Calculated properties

When a 2D sheet of ordered InTe0.25Se0.5S0.25 is calculated with revPBE+D3(BJ) (remark: doubtful: it includes the strain energy of another functional's geometry), the alloy formation energy referenced to the corresponding In4Se3S and In4Te3S sheets is 1.068 meV/atom.